Calculated properties

Compound & Symmetry & System & Functional & Remark & CBM depth below vacuum [eV] & experimental value \\
\hline
CuGaSSe & P3m1 & (11-20) surface, 5.9 Å film & DFT-PBE & - & 4.49 & - \\
BiSnSbTe$_{4}$ & - & neutral $\mathrm{Bi_{Sb}}$ in a sheet, 28-atom cell & LAK & doubtful & 3.97 & - \\
rhombohedral GeBi$_{2}$Te$_{4}$ & R-3m, no. 166 & 2D slab, 2 layers & r2SCAN+rVV10 & - & 4.21 & - \\
(11-20) trigonal HgCdTe$_{2}$ surface & P3m1, no. 156 & 6.9 Å film & DFT (LDA) & - & 4.15 & - \\
(001) rock-salt SrO surface & - & 15.4 Å film & PBE+D4 & - & 0.83 & SrO (Fm-3m): electron affinity = 1 eV \\
Ge2CO2 & I-4m2 & sheet, 5 layers & PBEsol+D3(BJ) & - & 5.91 & - \\
rhombohedral GaS & R-3m, no. 166 & 2D slab, 2 layers & DFT (LDA) & - & 4.13 & - \\
rhombohedral Sb2Se3 & R-3m & sheet, 3 layers & PBE+D3(BJ) & - & 4.93 & Sb2Se3 (Pnma): electron affinity = 4.15 eV \\
(010) orthorhombic HfO$_{2}$ surface & Pca2$_{1}$, no. 29 & 10.1 Å film & rSCAN & - & 3.52 & HfO2 (phase not stated): electron affinity = 2.5 eV \\
(010) orthorhombic NbAlO$_{4}$ surface & Cmmm, no. 65 & 9.7 Å film & DFT-PBE & - & 5.68 & - \\
(11-20) trigonal Mg$_{2}$SrN$_{2}$ surface & P-3m1, no. 164 & 3.6 Å film & PBE0@PBE & - & 2.13 & - \\
rhombohedral MoS$_{2}$ & - & 2D slab, 4 layers & DFT-PBEsol & doubtful & 4.27 & MoS2 (P63/mmc): electron affinity = 4 eV \\
(100) tetragonal ZrO$_{2}$ surface & - & 3.6 Å film & HSE06@PBE & - & 1.99 & ZrO2 (phase not stated): electron affinity = 2.07 eV \\
(110) tetragonal Ge surface & I4/mmm, no. 139 & 12.2 Å film, hydrogen-capped & DFT (LDA) & - & 4.06 & - \\
GeTiO$_{3}$ & - & $\mathrm{Sb_{Ge}}$ in a sheet, 25% Sb & DFT-HSE06 & doubtful & 3.05 & - \\
Na2ClF & P4/mmm & (110) surface, 13.3 Å film & DFT-PBE & - & 1.71 & - \\
Ge2SSe & - & neutral S-on-Se antisite in a sheet, 32-atom cell & DFT-PBEsol & - & 3.46 & - \\
K2PtC2 & P-3m1 & (11-20) surface, 10.2 Å film & HSE06@PBE & - & 1.55 & - \\
trigonal Cd$_{2}$MgCl$_{6}$ & P-31m, no. 162 & 2D slab, 1 layer & r2SCAN+D3(BJ) & - & 3.46 & - \\
(100) monoclinic VHfO$_{4}$ surface & P2$_{1}$, no. 4 & 4.8 Å film & DFT-PBEsol & - & 4.89 & - \\
FeCl$_{3}$ & - & 2D slab & LAK & - & 6.38 & - \\
Na2LiGa3S3Se3 & P31m & (10-10) surface, 11.1 Å film & HSE06@PBE & doubtful: the cells may differ in a second way, such as a distortion that only some of them made, so their differences needn't come from the stated change & 3.63 & - \\
In$_{2}$TeSe & - & $\mathrm{P_{Te}}$ in a sheet, 11.1% P & DFT-PBE & doubtful & 5.17 & - \\
Al2AsP & Pmc21 & (010) surface, 13.6 Å film & DFT-r2SCAN & - & 3.96 & - \\
rhombohedral Tl$_{2}$O & R-3m, no. 166 & 2D slab, 2 layers & PBE+D4 & - & 3.70 & - \\
LuScSbBi & - & (11-20) slab, about 9 Å thick, with As for the outermost Bi & DFT-PBE & - & 3.98 & - \\
Al2CTe & R3m & (11-20) surface, 7.3 Å film & DFT-HSE06 & - & 3.63 & - \\
hexagonal BN & P-6m2, no. 187 & 2D slab, 2 layers & rSCAN & doubtful & 1.16 & BN (cubic, F-43m): electron affinity = -0.3 eV \\
rhombohedral Cr$_{2}$Cl$_{3}$Br$_{3}$ & R3, no. 146 & 2D slab, 1 layer & MS2 & doubtful & 4.25 & - \\
(10-10) wurtzite CdTe surface & - & 4.0 Å film & HSE06@PBE & - & 3.45 & CdTe (F-43m): electron affinity = 4.28 eV (p-type) \\
(11-20) rhombohedral K$_{2}$ClBr surface & R-3m, no. 166 & 9.2 Å film & DFT-PBE & - & 1.67 & - \\
(11-20) beta-TeO$_{3}$ surface & - & 10.1 Å film & DFT-PBE & - & 8.33 & - \\